Relaxed structures from a DFT study of interstitial B in MgZnSe2 (P-4m2)

They can include metastable forms and reference structures, such as a clean host or a free molecule. Learned potentials proposed many of the starting structures, and made any amorphous part.

A periodic cell (BMg12Se24Zn12, charge +1), relaxed in DD-RSH-CAM with forces of up to 0.20 eV/Å left:
49
Lattice="-4.0806 -8.1612 -5.8158 4.0806 -8.1612 5.8158 -8.1612 4.0806 5.8158" pbc="T T T"
Mg -4.072 -8.176 -5.712
Se -4.054 -6.17 -4.035
Zn -2.086 -10.13 -2.853
Zn -6.252 -6.246 -2.899
B -2.489 -6.131 -2.639
Se -6.089 -4.146 -1.679
Se -2.315 -7.908 -1.499
Se -2.316 -4.318 -1.539
Se -2.021 -12.207 -1.433
Se -6.263 -8.189 -1.407
Mg -8.084 -4.216 -0.185
Mg -0.148 -4.113 -0.064
Mg -0.138 -8.042 -0.034
Mg -0.003 -12.288 0.125
Mg -4.27 -8.105 0.13
Mg -4.272 -4.084 0.082
Se -7.16 -2.043 0.838
Se -0.044 -10.136 1.431
Se -4.135 -10.205 1.518
Se 0.009 -6.06 1.507
Se 0.017 -2.098 1.52
Se -3.829 -2.043 1.509
Se -4.17 -6.078 1.612
Se -8.211 -6.047 1.574
Zn -9.007 -2.023 2.109
Zn 1.93 -10.272 2.903
Zn -6.153 -10.211 2.936
Zn -2.068 -10.187 2.851
Zn -2.032 -6.006 2.864
Zn -6.188 -6.121 3.011
Zn 2.016 -6.118 2.975
Zn -1.924 -2.061 3.034
Zn -5.783 -2.033 2.97
Se -1.917 -8.086 4.14
Se -6.163 -12.252 4.347
Se 2.081 -8.216 4.341
Se -6.204 -4.032 4.343
Se -6.217 -0.014 4.309
Se -6.155 -8.198 4.387
Se -2.095 -4.089 4.407
Mg -3.942 -8.023 5.595
Mg 0.003 -8.19 5.796
Mg -0.018 -4.096 5.849
Mg -4.169 -4.099 5.892
Mg -4.231 0.015 5.917
Se -4.163 -6.205 7.348
Se -0.082 -6.163 7.309
Se -4.128 -2.044 7.378
Zn -2.105 -6.131 8.728

A periodic cell (BMg12Se24Zn12, net moment 1 μB), relaxed in DD-RSH-CAM with forces of up to 0.15 eV/Å left:
49
Lattice="-4.0806 -8.1612 -5.8158 4.0806 -8.1612 5.8158 -8.1612 4.0806 5.8158" pbc="T T T"
B -4.007 -6.125 -3.5
Zn -6.054 -6.12 -2.632
Zn -2.096 -6.123 -2.65
Se -2.139 -12.187 -1.663
Se -6.11 -8.239 -1.38
Se -1.952 -8.243 -1.379
Se -6.13 -4.009 -1.364
Se -1.964 -4.013 -1.367
Mg -4.014 -12.302 0.055
Mg -8.162 -8.188 0.077
Mg -4.026 -8.2 0.056
Mg 0.059 -4.064 0.111
Mg -8.179 -4.039 0.111
Mg -4.04 -4.04 0.061
Se -0.585 -14.306 0.568
Se -0.007 -10.336 1.5
Se -4.034 -10.246 1.54
Se -0.008 -6.151 1.523
Se -8.126 -6.12 1.541
Se -4.019 -6.119 1.507
Se -0.034 -1.956 1.524
Se -8.239 -2.032 1.639
Se -4.094 -2.029 1.594
Zn -6.086 -10.235 2.909
Zn -6.045 -6.097 2.891
Zn -10.211 -6.028 2.856
Zn -2.021 -10.216 2.955
Zn -2.022 -6.148 2.964
Zn -2.054 -2.059 2.971
Zn -6.16 -2.046 2.969
Se 1.932 -8.275 4.158
Se -6.028 -12.289 4.28
Se -6.003 -8.159 4.254
Se -2 -8.184 4.363
Se -6.083 -4.104 4.352
Se -1.984 -4.11 4.355
Se -6.103 -0.009 4.376
Mg -8.169 -7.937 5.461
Mg -4.031 -4.112 5.838
Mg -4.041 -8.22 5.872
Mg 0.055 -8.172 5.876
Mg -8.082 -4.143 5.906
Se -4.025 -6.157 7.334
Se 0.104 -6.159 7.419
Se -4.064 -2.086 7.364
Zn -6.106 -6.254 8.649
Zn -1.963 -6.183 8.715
Zn -6.128 -2.074 8.709
Mg -4.11 -4.365 11.295

A periodic cell (BMg12Se24Zn12, charge -1), relaxed in DD-RSH-CAM with forces of up to 0.26 eV/Å left:
49
Lattice="-4.0806 -8.1612 -5.8158 4.0806 -8.1612 5.8158 -8.1612 4.0806 5.8158" pbc="T T T"
B -4.117 -6.125 -3.547
Zn -2.079 -10.072 -2.953
Zn -2.179 -6.108 -2.918
Zn -5.867 -6.124 -2.476
Se -2.148 -12.161 -1.704
Se -1.976 -8.175 -1.427
Se -1.997 -4.061 -1.421
Se -6.161 -8.292 -1.27
Se -6.162 -3.953 -1.284
Mg -3.945 -12.366 0.09
Mg -8.213 -8.198 0.139
Mg -4.017 -8.208 0.051
Mg -0.009 -4.057 0.094
Mg -8.202 -4.018 0.144
Mg -4.033 -4.017 0.055
Se -0.773 -14.304 0.458
Se -0.027 -10.368 1.443
Se -4.015 -10.264 1.534
Se -0.01 -6.16 1.5
Se -4.008 -6.11 1.506
Se -0.046 -1.929 1.495
Se -8.131 -6.107 1.561
Se -8.16 -2 1.639
Se -4.05 -2.016 1.607
Zn -6.065 -10.248 2.916
Zn 2.016 -6.167 2.915
Zn -6.033 -6.088 2.892
Zn -2.006 -10.233 2.962
Zn -2.007 -6.136 2.966
Zn -6.103 -2.033 2.987
Zn -2.023 -2.04 3.009
Se 1.908 -8.317 4.124
Se -5.96 -8.156 4.246
Se -6.024 -12.299 4.291
Se -1.94 -8.176 4.354
Se -6.064 -4.102 4.367
Se -1.947 -4.112 4.384
Se -6.132 -0.007 4.414
Mg -8.15 -8.046 5.442
Mg -3.984 -8.216 5.85
Mg 0.111 -8.12 5.914
Mg -8.117 -4.157 5.869
Mg -4.009 -4.122 5.851
Se -4.032 -6.173 7.335
Se -4.068 -2.111 7.396
Se 0.113 -6.162 7.494
Zn -6.143 -6.289 8.625
Zn -1.96 -6.195 8.718
Mg -4.122 -4.272 11.294

A periodic cell (BMg12Se24Zn12, charge -2, net moment 1 μB), relaxed in DD-RSH-CAM with forces of up to 0.29 eV/Å left:
49
Lattice="-4.0806 -8.1612 -5.8158 4.0806 -8.1612 5.8158 -8.1612 4.0806 5.8158" pbc="T T T"
Zn -2.192 -10.386 -2.926
Zn -2.122 -6.205 -2.889
Zn -6.194 -6.025 -2.754
Se -2.168 -8.323 -1.615
Se -6.197 -3.946 -1.554
Se -6.239 -8.149 -1.471
Se -2.097 -12.313 -1.361
Se -2.129 -4.2 -1.446
Mg -0.093 -8.35 -0.093
Mg -4.149 -8.136 -0.011
Mg -8.103 -4.181 0.021
Mg -4.256 -4.124 -0.021
Mg -0.045 -12.337 0.13
Mg -4.165 -12.154 0.136
Mg 0.036 -0.214 0.143
Mg -0.287 -4.594 0.283
B -0.92 -6.704 1.436
Se -8.329 -6.249 1.501
Se -4.287 -6.129 1.518
Se -0.15 -2.336 1.533
Se -8.245 -2.106 1.521
Se -4.164 -2.059 1.517
Se -0.098 -14.426 1.558
Se 0.068 -10.311 1.561
Se -3.833 -10.077 1.573
Zn -1.72 -8.586 2.171
Zn -2.088 -5.738 2.823
Zn -6.274 -6.259 2.874
Zn -6.204 -2.055 2.936
Zn 2.033 -10.288 2.999
Zn -5.814 -10.21 3.001
Zn -2.158 -2.023 2.971
Se -6.204 -4.194 4.189
Se -6.122 -12.289 4.4
Se -6.176 -8.215 4.411
Se -6.321 -0.07 4.409
Se 2.063 -8.299 4.507
Se -2.108 -7.877 4.501
Se -2.199 -3.941 4.504
Mg -4.223 -0.145 5.845
Mg -4.128 -8.166 5.904
Mg -0.069 -8.119 5.895
Mg -4.342 -4.06 5.942
Se -7.05 -2.411 7.077
Se -4.111 -6.123 7.418
Se -0.047 -6.079 7.409
Se -3.792 -2.072 7.468
Zn -2.07 -6.193 8.83
Zn -5.711 -2.146 9.062

A periodic cell (BMg12Se24Zn12, charge -3), relaxed in DD-RSH-CAM with forces of up to 0.29 eV/Å left:
49
Lattice="-4.0806 -8.1612 -5.8158 4.0806 -8.1612 5.8158 -8.1612 4.0806 5.8158" pbc="T T T"
Zn -2.232 -10.468 -2.973
Zn -2.159 -6.201 -2.877
Zn -6.196 -6.066 -2.73
Se -2.268 -8.379 -1.719
Se -2.179 -4.128 -1.552
Se -6.242 -8.197 -1.455
Se -6.193 -3.993 -1.515
Se -2.127 -12.32 -1.332
Mg -0.197 -8.154 -0.214
Mg -4.129 -8.159 0.015
Mg -4.217 -4.161 -0.01
Mg -0.068 -12.296 0.14
Mg -0.337 -4.715 0.149
Mg -8.103 -4.197 0.054
Mg -4.207 -12.136 0.163
Mg 0.045 -0.249 0.186
B -0.897 -6.598 1.271
Se 0.078 -10.195 1.435
Se -0.127 -14.416 1.535
Se -8.325 -6.285 1.503
Se -4.246 -6.153 1.543
Se -0.174 -2.425 1.48
Se -8.267 -2.104 1.53
Se -4.141 -2.09 1.528
Se -3.766 -10.088 1.607
Zn -1.596 -8.41 2.181
Zn -1.925 -5.727 2.814
Zn 1.973 -10.214 2.938
Zn -6.255 -6.273 2.868
Zn -6.198 -2.065 2.907
Zn -5.736 -10.194 3.026
Zn -2.127 -2.092 2.99
Se -6.242 -4.186 4.156
Se -6.113 -12.288 4.429
Se -6.172 -8.207 4.443
Se -6.317 -0.086 4.381
Se 2.07 -8.322 4.569
Se -2.105 -7.962 4.56
Se -2.26 -3.983 4.551
Mg -4.135 -8.142 5.943
Mg -0.066 -8.136 5.936
Mg -4.244 -0.196 5.867
Mg -4.497 -3.964 6.016
Se -6.915 -2.421 7.145
Se -4.122 -6.073 7.418
Se -0.056 -6.078 7.437
Se -3.712 -2.051 7.531
Zn -2.092 -6.181 8.84
Zn -5.677 -2.169 9.125

A periodic cell (BMg12Se24Zn12, charge -1, net moment 2 μB), relaxed in DD-RSH-CAM with forces of up to 0.23 eV/Å left:
49
Lattice="-4.0806 -8.1612 -5.8158 4.0806 -8.1612 5.8158 -8.1612 4.0806 5.8158" pbc="T T T"
Zn -6.593 -6.125 -2.623
Se -1.962 -12.199 -1.583
Se -1.984 -8.103 -1.512
Se -2.029 -4.097 -1.489
Se -6.147 -8.199 -1.393
Se -6.185 -4.038 -1.408
Mg -3.929 -12.323 0.029
Mg -4.009 -8.146 -0.01
Mg -4.06 -4.077 -0.004
Mg -8.187 -8.162 0.1
Mg -0.039 -4.057 0.056
Mg -8.246 -3.989 0.074
Se -1.226 -14.248 1.159
B 0.736 -14.258 1.251
Se -0.058 -10.259 1.462
Se -4.065 -10.225 1.462
Se -8.13 -6.07 1.51
Se -4.019 -6.11 1.505
Se 0.029 -6.137 1.505
Se -3.974 -2.039 1.526
Se 0.036 -1.973 1.507
Se -7.932 -1.993 1.557
Zn -10.132 -1.997 2.733
Zn 1.925 -10.252 2.908
Zn -6.093 -10.224 2.888
Zn -2.061 -10.222 2.898
Zn -10.178 -6.056 2.919
Zn -6.067 -6.088 2.883
Zn -1.987 -6.13 2.932
Zn 2.054 -6.142 2.936
Zn -1.961 -2.04 2.942
Zn -5.967 -2.021 2.972
Se -6.041 -8.149 4.225
Se -6.131 -12.263 4.284
Se -1.983 -8.183 4.312
Se 2.064 -8.219 4.268
Se -6.053 -4.085 4.338
Se -1.942 -4.091 4.345
Se -6.135 0.001 4.404
Mg -8.041 -8.25 5.8
Mg -4.049 -8.203 5.8
Mg 0.078 -8.142 5.846
Mg -8.132 -4.105 5.815
Mg -4.004 -4.112 5.826
Mg -8.118 -12.131 5.855
Se -4.229 -6.162 7.288
Se -4.069 -2.08 7.334
Se -0.327 -6.151 7.371
Zn -2.299 -6.164 8.779

A periodic cell (BMg12Se24Zn12, charge +1), relaxed in HSE06:
49
Lattice="-4.0806 -8.1612 -5.8158 4.0806 -8.1612 5.8158 -8.1612 4.0806 5.8158" pbc="T T T"
Zn -3.196 -6.127 -3.736
Zn -6.46 -6.094 -2.847
Se -2.156 -12.082 -1.718
Se -6.014 -8.127 -1.553
Se -1.764 -7.911 -1.52
Se -1.785 -4.352 -1.509
Se -6.096 -4.084 -1.477
Mg -3.937 -8.095 -0.051
Mg -4.055 -12.22 -0.008
Mg -3.962 -4.164 -0.031
Mg -8.006 -8.15 0.056
Mg -8.112 -4.02 0.126
Se -0.996 -14.261 0.85
Se -0.027 -10.341 1.516
Se -4.032 -10.16 1.472
Se -4.016 -6.14 1.546
Se -4.005 -2.084 1.481
Se 0.045 -1.91 1.489
Se -8.034 -6.09 1.559
Se 0.009 -6.147 1.593
Se -8.119 -2.033 1.857
Zn -10.123 -5.914 2.818
Zn -6.049 -10.178 2.907
Zn -2.055 -10.218 2.922
Zn -1.991 -2.037 2.899
Zn -2.029 -6.151 2.995
Zn -6.018 -6.128 2.972
Zn -5.93 -2.046 3.025
B -9.735 -2.045 3.18
Se 1.897 -8.306 4.138
Se -2.004 -4.063 4.291
Se -6.063 -12.173 4.377
Se -6.068 -8.184 4.359
Se -2.086 -8.22 4.36
Se -5.996 -4.106 4.371
Se -5.981 0.006 4.395
Mg -8.289 -8.042 5.549
Mg -0.01 -8.165 5.832
Mg -3.978 -4.085 5.889
Mg -4.077 -8.201 5.951
Mg -7.971 -4.116 5.954
Mg -7.972 -0.007 5.965
Se -0.246 -6.1 7.33
Se -4.098 -6.137 7.402
Se -4.022 -2.03 7.389
Zn -6.144 -6.324 8.681
Zn -6.091 -2.042 8.724
Zn -2.132 -6.104 8.859
Mg -4.21 -4.169 11.385

A periodic cell (BMg12Se24Zn12, charge +1), relaxed in DD-RSH-CAM with forces of up to 0.11 eV/Å left:
49
Lattice="-4.0806 -8.1612 -5.8158 4.0806 -8.1612 5.8158 -8.1612 4.0806 5.8158" pbc="T T T"
Zn -3.212 -6.131 -3.726
Zn -6.465 -6.091 -2.857
Se -2.165 -12.074 -1.717
Se -6.005 -8.122 -1.547
Se -1.756 -7.905 -1.507
Se -1.777 -4.361 -1.495
Se -6.094 -4.085 -1.463
Mg -3.93 -8.094 -0.052
Mg -4.057 -12.218 -0.012
Mg -3.958 -4.167 -0.031
Mg -7.997 -8.15 0.055
Mg -8.108 -4.016 0.134
Se -1.001 -14.259 0.826
Se -0.028 -10.345 1.499
Se -4.029 -10.159 1.454
Se -8.029 -6.09 1.546
Se -4.013 -6.141 1.533
Se -4.003 -2.085 1.463
Se 0.047 -1.905 1.468
Se 0.011 -6.147 1.58
Se -8.13 -2.033 1.86
Zn -10.121 -5.9 2.815
Zn -6.044 -10.176 2.908
Zn -2.054 -10.218 2.921
Zn -1.988 -2.036 2.895
Zn -2.027 -6.152 2.998
Zn -6.014 -6.131 2.975
Zn -5.927 -2.046 3.026
B -9.733 -2.046 3.195
Se 1.887 -8.311 4.141
Se -2.007 -4.062 4.303
Se -6.063 -12.168 4.398
Se -6.071 -8.187 4.38
Se -2.094 -8.223 4.378
Se -5.993 -4.107 4.386
Se -5.972 0.006 4.41
Mg -8.299 -8.041 5.541
Mg -0.014 -8.166 5.83
Mg -3.977 -4.085 5.891
Mg -4.08 -8.203 5.961
Mg -7.966 -4.117 5.958
Mg -7.965 -0.007 5.967
Se -0.255 -6.099 7.31
Se -4.099 -6.136 7.392
Se -4.018 -2.029 7.377
Zn -6.145 -6.338 8.684
Zn -6.089 -2.041 8.727
Zn -2.134 -6.102 8.864
Mg -4.219 -4.167 11.376

A periodic cell (BMg12Se24Zn12, atomic moments summing to 0.6 μB), relaxed in r2SCAN+rVV10:
49
Lattice="-4.0806 -8.1612 -5.8158 4.0806 -8.1612 5.8158 -8.1612 4.0806 5.8158" pbc="T T T"
Zn -6.019 -6.223 -2.989
Zn -2.098 -10.195 -2.847
Zn -1.932 -6.107 -2.668
Se -6.055 -4.192 -1.644
Se -2.037 -12.263 -1.496
Se -6.154 -8.167 -1.48
Se -2.109 -8.225 -1.399
Se -2.142 -4.009 -1.374
Mg -8.197 -4.382 -0.322
Mg -0.032 -8.194 0.044
Mg -0.038 -4.019 0.026
Mg -0.015 -0.021 0.046
Mg -0.009 -12.299 0.057
Mg -8.158 -8.152 0.088
Mg -4.145 -8.19 0.074
Mg -4.199 -4.02 0.104
Se -7.601 -2.076 0.568
Se 0.005 -10.238 1.541
Se -4.108 -6.111 1.547
Se 0.026 -6.094 1.486
Se 0.151 -14.333 1.575
Se -4.1 -10.249 1.563
Se -8.217 -6.063 1.564
Se -0.05 -2.031 1.599
Se -4.173 -2.027 1.688
B -8.216 -2.038 2.349
Zn -2.006 -6.058 2.837
Zn -6.149 -10.234 2.897
Zn -2.034 -10.231 2.904
Zn -6.152 -6.1 2.896
Zn 2.003 -6.139 2.949
Zn 2.007 -10.225 2.962
Zn -2.095 -2.051 2.966
Zn -6.224 -2.039 3.198
Se -6.241 -12.304 4.208
Se -6.231 -8.164 4.22
Se -1.962 -8.101 4.16
Se 2.024 -8.177 4.332
Se -2.051 -4.104 4.329
Se -6.116 -4.173 4.399
Se -6.112 0.089 4.395
Mg -4.099 -7.924 5.497
Mg -0.001 -4.116 5.833
Mg -0.046 -8.238 5.854
Mg -4.066 -4.126 5.89
Se 0.026 -6.176 7.338
Se -4.118 -6.22 7.358
Se -4.12 -2.065 7.363
Zn -2.039 -6.179 8.662
